| formula | symmetry | theory | result | expt. |
|---|---|---|---|---|
| V$_{3}$FeMg$_{2}$O$_{11}$ | P$\bar{1}$ | r2SCAN+U shifted to the HSE06 gap | refractive index at 589 nm (at 27° from a) 2.13; refractive index at 589 nm (at 37° from c) 2.16; refractive index at 589 nm (at 6° from b) 2.20 | - |
| IrCdSr$_{3}$O$_{6}$ | R$\bar{3}$c | r2SCAN shifted to the HSE06 gap | refractive index at 589 nm (across c) 1.43; refractive index at 589 nm (along c) 0.25 | - |
| ferroelectric RDP (rubidium dihydrogen phosphate) | - | r2SCAN shifted to the HSE06 gap | refractive index at 589 nm (along a) 1.52; refractive index at 589 nm (along b) 1.54; refractive index at 589 nm (along c) 1.50 | RbH2PO4 (I-42d): refractive index 1.5078 (at 589 nm, in the basal plane), refractive index 1.4775 (at 632.8 nm, along c, 298 K) |
| Li$_{2}$K$_{2}$GeO$_{4}$ | P$\bar{1}$ | r2SCAN shifted to the HSE06 gap | refractive index at 589 nm (nearly perpendicular to the ac plane) 1.62; refractive index at 589 nm (at 4° from a) 1.64; refractive index at 589 nm (at 16° from c) 1.66 | - |
| OsAlSrO$_{6}$ | P312 | r2SCAN shifted to the HSE06 gap | refractive index at 589 nm (across c) 2.21; refractive index at 589 nm (along c) 2.45 | - |
| MnBeSi$_{2}$O$_{6}$ | C2/c | r2SCAN+U shifted to the HSE06 gap | refractive index at 589 nm (at 13° from a) 1.66; refractive index at 589 nm (along b) 1.66; refractive index at 589 nm (at 11° from c) 1.68 | - |
| C6H6NNaO3S | P21/c | r2SCAN+rVV10 shifted to the HSE06 gap | refractive index at 589 nm (along b) 1.70; refractive index at 589 nm (nearly perpendicular to the ab plane) 1.72; refractive index at 589 nm (at 7° from a) 1.86 | - |
| U$_{2}$RbO$_{6}$ | Imma | r2SCAN+U shifted to the HSE06 gap | refractive index at 589 nm (along a) 2.00; refractive index at 589 nm (along b) 1.99; refractive index at 589 nm (along c) 2.00 | - |
| chromium(III) selenide | R$\bar{3}$m | r2SCAN+rVV10 shifted to the HSE06 gap | refractive index at 589 nm (across c) 5.22; refractive index at 589 nm (along c) 3.72 | - |
| RuHgCsBr$_{6}$ | C2 | r2SCAN+rVV10 shifted to the HSE06 gap | refractive index at 589 nm (along b) 2.32; refractive index at 589 nm (at 7° from a) 1.76; refractive index at 589 nm (nearly perpendicular to the ab plane) 1.96 | - |
| Rb$_{3}$BaBiP$_{4}$O$_{14}$ | P2$_{1}$ | r2SCAN shifted to the HSE06 gap + spin-orbit coupling | refractive index at 589 nm (at 29° from c) 1.66; refractive index at 589 nm (along b) 1.66; refractive index at 589 nm (at 45° from a) 1.68 | - |
| VTiI$_{6}$ | P$\bar{3}$1m | r2SCAN+U+rVV10 shifted to the HSE06 gap | refractive index at 589 nm (across c) 3.11; refractive index at 589 nm (along c) 2.47 | - |